Compound & Space group & Functional & Energy above the other structure by the RPA [meV per atom] \\
\hline
IrFe$_3$ & #194 & the RPA on two polymorphs (on r2SCAN's orbitals) & 86 \\
B20 RhSi & #198 & the RPA on two polymorphs (on r2SCAN's orbitals) & 36 \\